Computed values

compound  space group  functional  calculated E_g (insulating spin channel) [eV]
MnCr2Te4  Fd-3m  r2SCAN+rVV10  1.64
RbCaMn₂Cl₈  P3̄  r2SCAN+U+rVV10  5.08
NaUTiS₄  Imma  DFT (r2SCAN)  2.23
Fr₂CaZn₃F₁₂  R3̄m  DFT (r2SCAN)  6.35
orthorhombic cobalt diselenide  -  DFT (r2SCAN)  1.27
Li₃Mn₂ScSe₆  C2/m  DFT (r2SCAN)  1.51
K₃LiMn₂Br₉  P3̄m1  r2SCAN+U+rVV10  3.58
Ac₅Sn₂O₁₂  C2/m  DFT (r2SCAN)  3.67
Sr₃CaFe₄O₁₂  Amm2  r2SCAN+U  1.16
K3CeU3Se8  R-3m  r2SCAN+rVV10  2.75
Ag₇PbF₁₂  Cm  DFT (r2SCAN)  2.43
Mn3O2F4  C2  r2SCAN+U  4.87